[HSE06 hybrid DFT] FeCo3Ni2 [C2/m]: N(E) within ~0.2 eV of E_F = 0.373 states/eV per atom, spin polarization near the Fermi level = -41.51 %, max. atomic spin moment m_s = 3.190 Bohr magnetons
[DD-PBE0] Li2CaPbCl6 [R3], neutral Ca_Li defect (site 2 of 2), periodic cell with 30 atoms: computed largest gap near E_F = 3.643 eV, computed energy gap between occupied and unoccupied states = 2.512 eV, total spin moment per cell = 1 Bohr magnetons, max. atomic spin moment m_s = 0.364 Bohr magnetons